Pd2Pt3Fe4 (space group C2/m, monoclinic), (001) surface, 15.3 Å film by r2SCAN+rVV10 -> work function φ 4.89 eV
Ag4CaP2 (space group P42/mnm, tetragonal), (001) surface, 8.2 Å film by GGA-PBEsol (remark: doubtful) -> work function φ 4.73 eV
ZrVSnSe6 (space group Cm), sheet, 1 layer by rVV10 -> work function φ 5.65 eV
La2Pd6Al (space group R-3m), (0001) surface, 17.4 Å film by GGA-PBEsol -> work function φ 4.37 eV